{"compound": "orthorhombic Sr-Au compound Sr2Au", "space_group": "Pnnm", "system": "(0 0 1) slab, film thickness 9.0 Å", "method": "MS-PBEl", "remark": "doubtful: it includes the strain energy of another functional's geometry", "surface energy σ [J m-2]": 0.50}